Computed values

* Cl-terminated ($\bar{1}$11) surface of monoclinic HfO$_{2}$ with 9.2 Cl atoms per nm², reaction HfBr* + 3 Cl* → Hf vacancy + HfCl3Br(g) at a top Hf atom (originally bonded to 4 O and 3 Cl), surface area of 1.31 nm² per cell: ωB97M-V//r2SCAN+rVV10 (remark: not checked against measurements; includes the strain of a crowded layer; may include a rearrangement of the surface) desorption energy (E$_{des}$) of the etch product 1.75 eV
* interstitial H near the SiO$_{2}$/Si$_{0.5}$Ge$_{0.5}$(001) interface, with the Si$_{0.5}$Ge$_{0.5}$ strained to Si, distance from interface 1 8.4 Å into Si$_{0.5}$Ge$_{0.5}$, charge +1 structure bonded to 1 Ge + 1 Si, charge -1 structure bonded to 1 Si: r2SCAN (remark: one site in one model; a metastable level in HSE06; the same calculation in HSE06 missed its lab check) (+1/0) charge transition level above the VBM of Si$_{0.5}$Ge$_{0.5}$ 0.25 eV
* the aqueous cleavage of the Ge-H bond of Ge(SiH3)3-H (a cluster model of SiGe) by OH⁻, 3 further explicit waters, etchant at 1 mol/L, direct path with no adduct: r2SCAN-D4/SMD//B3LYP-D4 (remark: this method missed its lab check) ΔG$_{RC}$ relative to isolated reactants (T = 25 °C) 34.3 kJ mol⁻¹, Gibbs energy of the transition state relative to the separated reactants (2 Ge-O bonds form, Ge-H breaks and H transfer, 25 °C) 113.0 kJ/mol, Gibbs free energy of the product complex relative to the separated reactants at 25 °C 21.9 kJ mol⁻¹
* CH$_{3}$C(O)CC(CH)O(a) → CH$_{2}$C(O)CC(CH)O(a) + H(a) on the Mo(110) facet: RPBE//rev-vdW-DF2 (remark: not checked against measurements) energy of reaction with all species adsorbed separately 0.18 eV
* bare W(110) surface, bis(ethylcyclopentadienyl)ruthenium adsorbed, cell footprint 1.13 nm², gas pressure set to 10 Pa: transition-state theory on optB88-vdW//r2SCAN+rVV10 (remark: not checked against measurements; crowded by its periodic images; the adsorbed molecule has a nearly broken bond) log10 of the equilibrium fractional coverage by the intact molecule at 250 °C, ignoring reactions 0.0
* amorphous In-Ga-Zn oxide (In:Ga:Zn = 4:2:3), O atom (bonded to 1 In, 1 Ga and 1 Zn; 3.12 Å from the defect) at an O vacancy holding one H (charge +1; as H on metal; the missing O was bonded to 2 In and 2 Zn; nearest metals Zn at 1.8 Å, Zn at 1.9 Å, In at 2.0 Å, In at 2.6 Å and In at 3.7 Å): HSE06 on r2SCAN geometries (remark: such values missed their lab check; a learned potential made the glass) ¹⁷O quadrupolar coupling constant C_Q 4.79 MHz
* amorphous SiO$_{2}$ film surface with an areal OH density of 4.1/nm², reaction Mo(cht)(CO)3 → Mo(cht)(CO)2* + CO (Mo(cht)(CO)3 = tricarbonyl(cycloheptatriene)molybdenum) at a full inhibitor layer of acetic acid (bound by AcOH + OH* → C2H3O2* + H2O; 3.4 per nm²), less one molecule per cell,, cell footprint 1.45 nm², gas pressure set to 10 Pa: transition-state theory on ωB97M-V//r2SCAN+rVV10 (remark: not checked against measurements; from a constrained structure, not a true saddle; one patch of a glass that a learned potential made; the slab has a lower form; with estimated vibrations) log10 of the net turnover frequency in s⁻¹ at 150 °C, neglecting competing reactions -17.8, log10 of the net turnover frequency in s⁻¹ at 250 °C, neglecting competing reactions -14.6, log10 of the net turnover frequency in s⁻¹ at 350 °C, neglecting competing reactions -12.5
* Se/V_C-graphene (one Se atom, single vacancy, free-standing sheet): rev-vdW-DF2 on r2SCAN+rVV10 geometries (remark: barely checked against measurements) energy released on binding the free atom at its most stable site 5.79 eV